First-principles data

Q: What does r2SCAN give for Mn4Co8Ge3Si (R-3m)?
A: The ΔEf is -0.33 eV per atom.

Q: What does r²SCAN+U give for TlBe2WF8 (R-3)?
A: The V/N is 14.1 Å^3/atom.